Q: What does r2SCAN give for Ca2InN (Cmcm)?
A: The ΔEf is -0.84 eV per atom.

Q: What does r2SCAN give for Ca2TiSnSi2O10 (#2)?
A: The √⟨u_a²⟩ of Sn at 298 K is 0.063 Å, the root-mean-square displacement of tin atoms along b at 298 K is 0.060 Å, the 298 K rms displacement ⟨u_c²⟩^(1/2) of tin atoms is 0.056 Å, the √⟨u_a²⟩ of Si at 298 K is 0.060 Å, the root-mean-square displacement of silicon atoms along b at 298 K is 0.057 Å and the 298 K rms displacement ⟨u_c²⟩^(1/2) of silicon atoms is 0.067 Å.